Relaxed structures from a DFT study of In on Ga's site at the P core of the 90° Shockley partial in GaP (F-43m)

They can include metastable forms and reference structures, such as a clean host or a free molecule. Learned potentials proposed many of the starting structures, and made any amorphous part.

The defect in the dipole's cell (Ga287InP288), relaxed in r2SCAN:
576
Lattice="18.8726 -18.9398 0.0166 21.1277 18.9398 -0.0294 0 0 15.4207" pbc="T T T"
Ga 21.849 -15.377 0.011
P 15.078 -13.01 0.011
P 21.751 -13.014 0.007
Ga 17.31 -12.218 0.011
P 10.56 -9.853 0.02
P 17.28 -9.853 0.008
Ga 19.511 -9.069 0.006
P 19.548 -6.705 0.006
P 26.16 -6.721 0.002
Ga 28.377 -5.968 0.021
Ga 8.265 -5.869 0.017
Ga 21.776 -5.915 0.003
P 34.836 -3.654 -0.004
P 28.44 -3.6 0.017
P 8.175 -3.51 0.013
P 21.899 -3.55 0
Ga 3.655 -2.75 0.013
Ga 17.497 -2.756 0.001
P 17.833 -0.407 0.001
Ga 1.05 0.4 0.015
Ga 7.592 0.393 0.048
P 34.11 2.714 0.02
P 20.325 2.759 0
P 13.812 2.885 -0.008
Ga 16.003 3.605 0
Ga 22.558 3.564 0.002
Ga 36.327 3.568 -0.004
P 16.075 5.947 0.006
P 22.682 5.924 -0.001
P 29.433 5.869 0.03
Ga 18.279 6.72 -0.001
Ga 24.922 6.708 0.001
Ga 31.68 6.693 -0.001
P 11.669 9.046 -0.011
P 18.297 9.072 0.003
P 24.955 9.075 0
Ga 13.878 9.807 0.026
Ga 20.506 9.868 -0.006
Ga 27.186 9.884 0.018
P 20.465 12.228 -0.009
P 27.162 12.249 -0.002
Ga 16.05 12.938 -0.005
Ga 22.679 13.022 -0.012
P 22.566 15.383 -0.022
Ga 18.126 16.147 -0.019
P 3.296 -0.398 0.067
Ga 29.419 3.478 0.125
P 13.853 12.154 0.068
Ga 30.662 -2.909 0.232
Ga 13.388 0.586 0.232
P 31.266 -0.622 0.77
Ga 11.163 0.583 1.292
P 33.335 -0.609 1.649
P 11.773 -3.426 1.788
P 10.552 2.828 1.824
P 16.336 -16.169 1.941
Ga 18.551 -15.368 1.942
P 18.432 -13.01 1.936
P 25.042 -12.982 1.913
Ga 13.918 -12.249 1.939
Ga 20.65 -12.223 1.934
P 13.912 -9.863 1.933
P 20.616 -9.862 1.931
P 27.219 -9.863 1.915
Ga 16.158 -9.066 1.937
Ga 22.83 -9.07 1.931
Ga 29.44 -9.146 1.929
P 29.433 -6.811 1.936
P 16.198 -6.694 1.94
P 22.859 -6.711 1.929
P 9.451 -6.626 1.938
Ga 18.445 -5.913 1.935
Ga 25.076 -5.939 1.927
Ga 11.712 -5.811 1.873
P 25.169 -3.576 1.921
P 4.822 -3.522 1.949
P 18.574 -3.548 1.938
Ga 33.755 -2.932 1.937
Ga 27.382 -2.824 1.937
Ga 14.125 -2.696 1.903
Ga 20.821 -2.749 1.925
P 27.708 -0.463 1.865
P 21.147 -0.395 1.906
Ga 23.409 0.406 1.857
Ga 37.757 0.411 1.896
P 4.074 2.765 1.92
P 17.038 2.759 1.929
P 23.696 2.76 1.91
Ga 32.846 3.438 1.935
Ga 25.976 3.525 1.917
Ga 6.244 3.61 1.889
Ga 19.249 3.556 1.93
Ga 12.714 3.667 1.897
P 32.796 5.841 1.919
P 19.36 5.917 1.927
P 26.055 5.899 1.923
P 12.764 5.994 1.924
Ga 8.37 6.737 1.873
Ga 14.979 6.712 1.933
Ga 21.579 6.718 1.926
P 14.986 9.055 1.949
P 21.613 9.081 1.925
P 28.335 9.072 1.937
Ga 17.188 9.841 1.932
Ga 23.838 9.876 1.925
P 17.15 12.194 1.932
P 23.81 12.242 1.92
Ga 19.346 13.001 1.92
Ga 26.038 13.055 1.926
P 19.234 15.36 1.908
Ga 21.426 16.169 1.904
P 21.107 18.53 1.906
Ga 9.441 -9.022 1.951
Ga 31.631 -6.069 2.042
Ga 7.057 -2.68 1.979
P 14.637 -0.382 1.977
Ga 4.448 0.409 1.978
Ga 16.833 0.395 1.953
Ga 28.311 6.68 1.963
P 6.733 -0.326 2.099
P 30.495 2.652 2.087
P 31.593 -3.732 2.178
Ga 29.86 0.362 2.383
P 11.315 -0.349 3.52
Ga 26.602 0.384 3.745
Ga 34.303 0.384 3.719
Ga 26.118 -9.115 3.847
P 12.815 -6.63 3.833
Ga 24.12 -2.767 3.845
Ga 10.757 -2.641 3.768
P 24.395 -0.409 3.819
P 36.597 -0.415 3.762
Ga 1.073 0.405 3.841
P 34.057 2.736 3.838
P 13.74 2.763 3.813
P 20.347 2.761 3.85
P 7.282 2.888 3.837
Ga 15.946 3.542 3.849
Ga 22.588 3.559 3.842
Ga 36.306 3.554 3.826
Ga 9.479 3.654 3.768
P 22.696 5.925 3.847
P 9.467 5.993 3.795
Ga 11.672 6.74 3.849
Ga 24.936 6.717 3.848
P 24.976 9.092 3.848
P 20.456 12.216 3.848
P 27.219 12.296 3.846
Ga 22.669 13.013 3.844
P 22.551 15.372 3.834
Ga 18.125 16.168 3.827
P 19.657 -16.173 3.866
Ga 21.861 -15.376 3.868
P 15.071 -13.022 3.862
P 21.748 -13.02 3.861
Ga 17.307 -12.227 3.861
Ga 23.952 -12.229 3.855
P 10.56 -9.863 3.872
P 17.28 -9.863 3.86
P 23.91 -9.877 3.856
Ga 19.511 -9.075 3.858
Ga 12.795 -9.023 3.853
P 26.119 -6.775 3.854
P 19.55 -6.713 3.857
Ga 28.338 -6.095 3.862
Ga 15.083 -5.871 3.865
Ga 21.775 -5.917 3.854
Ga 8.338 -5.766 3.872
P 28.33 -3.773 3.851
P 21.895 -3.556 3.85
P 34.843 -3.627 3.881
P 15.181 -3.502 3.873
P 8.358 -3.354 3.874
Ga 3.632 -2.759 3.865
Ga 17.473 -2.739 3.864
P 3.299 -0.402 3.862
P 17.83 -0.391 3.913
Ga 13.526 0.385 3.886
Ga 20.084 0.403 3.864
P 27.074 2.716 3.87
P 16.045 5.903 3.859
P 29.426 5.862 3.917
Ga 18.256 6.693 3.853
Ga 31.68 6.68 3.855
P 11.666 9.075 3.856
P 18.285 9.051 3.856
Ga 13.887 9.793 3.885
Ga 20.493 9.856 3.852
Ga 27.217 9.907 3.857
P 13.873 12.129 3.926
Ga 16.051 12.955 3.867
Ga 29.401 3.472 3.99
Ga 30.446 -2.931 4.103
Ga 7.727 0.582 4.098
P 29.877 -0.621 4.647
Ga 9.946 0.576 5.162
P 27.802 -0.609 5.513
P 33.42 -0.468 5.691
Ga 37.731 0.401 5.701
P 10.52 2.822 5.68
Ga 12.722 3.573 5.748
Ga 8.374 6.73 5.738
P 21.118 18.541 5.734
P 16.311 -16.176 5.782
Ga 18.536 -15.378 5.789
P 18.423 -13.018 5.792
P 25.041 -12.981 5.795
Ga 13.95 -12.211 5.79
Ga 20.644 -12.231 5.79
P 20.608 -9.869 5.788
P 27.222 -9.865 5.775
P 13.928 -9.839 5.778
Ga 16.171 -9.058 5.785
Ga 22.822 -9.079 5.781
Ga 29.436 -9.125 5.802
Ga 9.441 -9.025 5.799
P 29.431 -6.787 5.81
P 16.21 -6.694 5.78
P 22.847 -6.723 5.784
P 9.45 -6.631 5.797
Ga 25.063 -5.965 5.782
Ga 18.454 -5.913 5.783
Ga 11.708 -5.814 5.779
P 18.583 -3.553 5.779
P 25.135 -3.611 5.782
P 4.799 -3.548 5.783
P 11.76 -3.424 5.777
Ga 27.344 -2.918 5.762
Ga 20.829 -2.754 5.779
Ga 33.732 -2.835 5.79
Ga 7.019 -2.694 5.782
Ga 14.083 -2.676 5.822
P 21.157 -0.401 5.785
Ga 4.292 0.4 5.821
Ga 16.68 0.402 5.832
Ga 23.385 0.417 5.765
P 4.068 2.768 5.784
P 17.018 2.756 5.78
P 23.679 2.769 5.777
Ga 19.242 3.545 5.771
Ga 32.925 3.545 5.801
Ga 6.247 3.611 5.787
Ga 25.943 3.552 5.772
P 12.752 5.929 5.763
P 19.356 5.91 5.779
P 26.044 5.919 5.783
P 32.845 5.912 5.78
Ga 14.962 6.689 5.789
Ga 21.577 6.708 5.774
Ga 28.297 6.705 5.818
P 14.98 9.037 5.81
P 21.61 9.071 5.776
P 28.329 9.088 5.791
Ga 17.186 9.825 5.784
Ga 23.836 9.864 5.774
P 17.156 12.178 5.784
P 23.802 12.228 5.769
Ga 19.346 13.006 5.773
Ga 26.027 13.035 5.765
P 19.233 15.37 5.759
Ga 21.428 16.177 5.76
Ga 31.639 -6.056 5.863
P 31.608 -3.716 5.945
P 6.479 -0.38 5.856
P 14.386 -0.325 5.941
P 30.689 2.703 5.913
Ga 31.282 0.406 6.228
P 9.794 -0.372 7.371
Ga 10.403 -2.663 7.615
P 24.545 -0.408 7.632
Ga 26.849 0.388 7.584
Ga 34.536 0.371 7.571
Ga 9.495 3.625 7.624
P 19.642 -16.175 7.721
Ga 21.848 -15.377 7.722
P 15.077 -13.009 7.72
P 21.75 -13.014 7.718
Ga 17.31 -12.218 7.721
Ga 23.947 -12.191 7.71
P 10.56 -9.853 7.73
P 17.28 -9.853 7.718
P 23.922 -9.841 7.71
Ga 19.511 -9.069 7.716
Ga 26.139 -9.077 7.702
Ga 12.804 -9.046 7.71
P 12.843 -6.669 7.687
P 19.547 -6.705 7.716
P 26.16 -6.722 7.711
Ga 28.376 -5.969 7.731
Ga 8.265 -5.869 7.724
Ga 15.103 -5.898 7.71
Ga 21.775 -5.916 7.713
P 21.899 -3.55 7.71
P 28.441 -3.602 7.725
P 34.832 -3.65 7.704
P 8.176 -3.51 7.722
P 15.229 -3.539 7.705
Ga 3.655 -2.75 7.723
Ga 17.497 -2.756 7.709
Ga 24.128 -2.757 7.704
P 17.832 -0.407 7.709
P 36.74 -0.423 7.659
Ga 1.049 0.4 7.726
Ga 20.061 0.403 7.691
P 27.109 2.735 7.676
P 34.1 2.716 7.703
P 7.334 2.776 7.694
P 20.324 2.759 7.701
P 13.812 2.885 7.702
Ga 16.003 3.605 7.71
Ga 22.558 3.564 7.694
Ga 36.32 3.568 7.693
P 16.074 5.947 7.717
P 22.681 5.924 7.706
P 29.432 5.87 7.742
P 9.463 5.967 7.66
Ga 11.674 6.707 7.688
Ga 18.279 6.72 7.709
Ga 24.921 6.708 7.711
Ga 31.679 6.694 7.71
P 11.669 9.046 7.7
P 18.297 9.072 7.714
P 24.955 9.075 7.707
Ga 13.878 9.807 7.738
Ga 20.505 9.868 7.705
Ga 27.187 9.884 7.711
P 20.465 12.228 7.702
P 27.162 12.249 7.7
Ga 16.048 12.941 7.705
Ga 22.679 13.022 7.698
P 22.566 15.383 7.689
Ga 18.123 16.149 7.69
P 3.296 -0.398 7.778
Ga 7.592 0.392 7.758
Ga 29.419 3.477 7.777
P 13.852 12.154 7.78
Ga 30.665 -2.914 7.93
Ga 13.388 0.586 7.942
P 31.265 -0.627 8.444
Ga 11.164 0.584 9.002
P 33.326 -0.603 9.35
P 11.774 -3.422 9.497
P 10.553 2.829 9.535
P 16.325 -16.169 9.645
Ga 18.544 -15.369 9.65
P 18.43 -13.011 9.646
P 25.042 -12.982 9.623
Ga 13.917 -12.248 9.649
Ga 20.649 -12.224 9.644
P 13.913 -9.861 9.643
P 20.615 -9.864 9.641
P 27.219 -9.863 9.626
Ga 16.158 -9.066 9.647
Ga 22.829 -9.071 9.641
Ga 29.44 -9.145 9.639
P 29.432 -6.809 9.646
P 22.858 -6.713 9.639
P 9.452 -6.619 9.647
Ga 18.445 -5.914 9.644
Ga 25.075 -5.942 9.636
Ga 11.714 -5.807 9.582
P 25.168 -3.579 9.632
P 18.571 -3.549 9.648
Ga 33.751 -2.925 9.644
Ga 20.818 -2.751 9.634
Ga 27.383 -2.829 9.645
Ga 14.126 -2.695 9.613
P 27.704 -0.466 9.578
P 21.139 -0.397 9.614
Ga 23.399 0.403 9.563
Ga 37.752 0.412 9.604
P 4.073 2.764 9.632
P 17.04 2.759 9.637
P 23.669 2.759 9.609
Ga 32.863 3.434 9.626
Ga 25.937 3.525 9.609
Ga 6.243 3.61 9.6
Ga 19.251 3.556 9.636
Ga 12.716 3.668 9.608
P 32.797 5.842 9.629
P 19.361 5.916 9.637
P 26.054 5.901 9.632
P 12.764 5.995 9.635
Ga 8.37 6.738 9.584
Ga 14.98 6.713 9.644
Ga 21.579 6.717 9.635
P 21.614 9.08 9.635
P 28.33 9.097 9.636
Ga 17.188 9.842 9.642
Ga 23.839 9.877 9.634
P 17.149 12.196 9.642
P 23.811 12.242 9.629
Ga 19.346 13.001 9.631
Ga 26.039 13.053 9.633
P 19.233 15.361 9.618
Ga 21.425 16.17 9.614
P 21.103 18.531 9.616
Ga 9.443 -9.013 9.659
P 16.198 -6.694 9.65
P 4.823 -3.523 9.658
Ga 7.058 -2.68 9.689
P 14.638 -0.381 9.687
Ga 4.447 0.408 9.689
Ga 16.834 0.395 9.662
P 30.553 2.608 9.68
Ga 28.302 6.715 9.656
P 14.986 9.056 9.661
Ga 31.628 -6.063 9.752
P 6.733 -0.326 9.809
P 31.588 -3.724 9.886
Ga 29.868 0.345 10.066
P 11.317 -0.347 11.231
Ga 34.297 0.386 11.429
P 12.821 -6.619 11.543
Ga 10.758 -2.639 11.478
P 24.367 -0.429 11.529
P 36.593 -0.415 11.471
Ga 26.566 0.348 11.454
P 34.052 2.736 11.55
P 13.743 2.764 11.524
P 7.282 2.888 11.548
Ga 36.303 3.553 11.536
Ga 9.48 3.655 11.479
P 9.468 5.994 11.505
P 22.551 15.372 11.544
Ga 18.123 16.168 11.537
P 19.651 -16.174 11.575
Ga 21.857 -15.377 11.578
P 15.07 -13.023 11.572
P 21.747 -13.02 11.572
Ga 17.305 -12.228 11.572
Ga 23.951 -12.23 11.565
P 17.279 -9.864 11.57
P 23.91 -9.877 11.566
P 10.573 -9.835 11.582
Ga 19.51 -9.078 11.569
Ga 26.118 -9.115 11.558
Ga 12.805 -9.007 11.563
P 26.119 -6.774 11.565
P 19.547 -6.716 11.567
Ga 28.339 -6.092 11.573
Ga 15.087 -5.866 11.576
Ga 21.771 -5.923 11.565
Ga 8.338 -5.763 11.582
P 28.332 -3.769 11.562
P 21.886 -3.563 11.56
P 34.841 -3.625 11.588
P 15.183 -3.498 11.584
P 8.358 -3.352 11.585
Ga 3.633 -2.76 11.575
Ga 24.108 -2.782 11.555
Ga 17.473 -2.737 11.574
P 3.297 -0.403 11.572
P 17.829 -0.391 11.623
Ga 1.071 0.405 11.551
Ga 13.528 0.386 11.597
Ga 20.082 0.402 11.575
P 26.938 2.673 11.574
P 20.342 2.76 11.56
Ga 15.949 3.542 11.559
Ga 22.58 3.559 11.552
P 16.046 5.903 11.569
P 22.695 5.925 11.557
P 29.429 5.998 11.62
Ga 11.672 6.741 11.56
Ga 18.257 6.692 11.564
Ga 24.935 6.718 11.558
Ga 31.699 6.717 11.562
P 11.666 9.077 11.567
P 18.286 9.05 11.566
P 24.977 9.093 11.558
Ga 13.886 9.798 11.596
Ga 20.495 9.855 11.562
Ga 27.215 9.915 11.567
P 13.87 12.135 11.638
P 20.457 12.216 11.557
P 27.218 12.302 11.556
Ga 16.049 12.957 11.576
Ga 22.67 13.013 11.554
In 29.386 3.466 11.732
Ga 30.447 -2.92 11.815
Ga 7.728 0.582 11.808
P 29.882 -0.606 12.359
Ga 9.947 0.576 12.873
P 27.802 -0.605 13.221
P 33.432 -0.477 13.409
Ga 37.729 0.401 13.411
P 10.521 2.822 13.39
Ga 8.374 6.731 13.448
P 21.116 18.541 13.444
P 16.306 -16.177 13.496
Ga 18.532 -15.379 13.5
P 18.422 -13.018 13.502
P 25.041 -12.981 13.505
Ga 13.951 -12.21 13.5
Ga 20.643 -12.231 13.501
P 20.608 -9.87 13.499
P 27.222 -9.864 13.486
P 13.929 -9.837 13.488
Ga 16.172 -9.057 13.496
Ga 22.822 -9.08 13.492
Ga 29.436 -9.123 13.513
Ga 9.443 -9.017 13.512
P 29.432 -6.785 13.521
P 16.21 -6.693 13.491
P 22.847 -6.723 13.494
P 9.451 -6.624 13.509
Ga 25.064 -5.965 13.493
Ga 18.454 -5.914 13.494
Ga 11.71 -5.81 13.491
P 18.582 -3.554 13.49
P 25.136 -3.611 13.491
P 4.8 -3.549 13.495
P 11.762 -3.421 13.488
Ga 27.346 -2.915 13.472
Ga 20.826 -2.755 13.491
Ga 33.737 -2.84 13.503
Ga 7.019 -2.694 13.493
Ga 14.085 -2.675 13.533
P 21.15 -0.403 13.498
Ga 4.292 0.4 13.531
Ga 16.681 0.403 13.544
Ga 23.378 0.413 13.479
P 4.066 2.768 13.493
P 17.02 2.756 13.492
P 23.652 2.767 13.499
Ga 19.245 3.545 13.486
Ga 32.957 3.545 13.537
Ga 6.246 3.611 13.497
Ga 12.723 3.573 13.458
Ga 25.905 3.552 13.497
P 12.753 5.929 13.473
P 19.356 5.91 13.49
P 26.044 5.92 13.493
P 32.845 5.913 13.49
Ga 14.963 6.689 13.499
Ga 21.578 6.707 13.486
Ga 28.289 6.74 13.541
P 14.981 9.038 13.519
P 21.612 9.071 13.487
P 28.324 9.113 13.513
Ga 17.186 9.825 13.493
Ga 23.837 9.864 13.486
P 17.156 12.178 13.492
P 23.803 12.228 13.48
Ga 19.346 13.005 13.483
Ga 26.028 13.034 13.479
P 19.233 15.369 13.468
Ga 21.428 16.177 13.47
Ga 31.637 -6.048 13.576
P 6.479 -0.38 13.566
P 31.606 -3.705 13.661
P 14.387 -0.324 13.652
P 30.761 2.662 13.754
Ga 31.3 0.371 13.972
P 9.794 -0.372 15.081
Ga 10.403 -2.663 15.327
P 24.547 -0.407 15.341
Ga 26.851 0.39 15.291
Ga 34.542 0.369 15.29
Ga 9.495 3.625 15.333
P 19.643 -16.175 15.431
Ga 23.947 -12.191 15.421
P 23.923 -9.84 15.421
Ga 26.139 -9.076 15.413
Ga 12.804 -9.046 15.419
P 12.843 -6.669 15.398
Ga 15.103 -5.898 15.421
P 15.229 -3.539 15.417
Ga 24.129 -2.756 15.413
P 36.744 -0.424 15.373
Ga 20.061 0.403 15.407
P 27.111 2.737 15.382
P 7.334 2.776 15.403
P 9.463 5.967 15.37
Ga 11.674 6.707 15.398
